Task: estimate the PBEsol result for CaLa in P4/mmm (3 + 3 superlattice).
Answer: density 4.007 g/cm³, mean distance to the nearest neighbour 3.632 Å, lattice constant a 3.701 Å, lattice constant c 16.24 Å, mean distance from Ca to its 12 nearest neighbours 3.817 Å and mean distance from La to its 12 nearest neighbours 3.675 Å

Q: What does LAK give for Fe2NiPt in P4/mmm?
A: The density of states within about 0.4 eV of the Fermi level is 0.557 states/eV per atom, the spin polarisation near the Fermi level is -57.93 % and the largest spin moment on one atom is 3.112 μB.

Task: estimate the PBEsol result for Al2BaPt2Sr in Pmm2 (m/n superlattice, m = 2, n = 2) (remark: doubtful: the k-mesh, or the interpolation on it, may be too coarse).
Answer: mean distance to the nearest neighbour 2.772 Å, lattice constant a 4.165 Å and lattice constant c 15.27 Å

Experimentally, HgS (α (cinnabar), P3121) has a band gap of 2.03 eV (298 K, direct).
Task: estimate the r2SCAN result for wurtzite HgS in P63mc.
Answer: computed band gap 0.00 eV

Q: What does LDA give for AgCuNiSn in Pm (4 + 4 superlattice)?
A: The computed band gap is 0.00 eV.

Q: What does MACE-MPA-0 (machine-learned potential) give for NbO8Sc2Ta in P2 (m/n superlattice, m = 1, n = 1)?
A: The elastic Debye temperature is 494.9 K.

Task: estimate the PBE+D3(BJ) result for a nanosheet of GaSSbSe2.
Answer: computed smallest direct gap 1.258 eV

Task: estimate the PET-OMAD-S (machine-learned potential) result for Ga2AsP in P21/m (2 + 2 superlattice).
Answer: volume 21.5 Å³ per atom

Task: estimate the BLYP result for MgCdTe2 in P-4m2.
Answer: hole mass (harmonic mean over directions) 0.295 m_e

Q: What does PBE give for Cd2Se2TeZn in Imm2?
A: The computed band gap is 0.42 eV.

Q: What does r2SCAN give for a nanosheet of Cl2Co (bilayer, one layer rotated by 180°, Cl over deeper-lying Cl)?
A: The electron affinity is 5.28 eV.

Task: estimate the PET-MAD-S 1.6+D3(BJ) (machine-learned potential) result for a nanosheet of Bi2S3 (bilayer, parallel stacking, S over Bi).
Answer: binding energy of the two layers 0.321 J/m²

Task: estimate the PBEsol result for a nanosheet of S2V (bilayer, parallel stacking, S over V).
Answer: net magnetic moment 0.19 μB per atom

Task: estimate the PBEsol result for AsIn4PSb2 in P-42m (m/n superlattice, m = 1, n = 1).
Answer: volume 30.6 Å³ per atom

Task: estimate the HSE06 result for a nanosheet of Se2Ti (180°-twisted bilayer, Se-on-Se stacking).
Answer: computed band gap 1.18 eV

Q: What does PBE+D3(BJ) give for a sheet of NbOS?
A: The lattice constant a is 3.132 Å, the mean distance to the nearest neighbour is 2.216 Å and the height between the outermost atoms is 2.724 Å.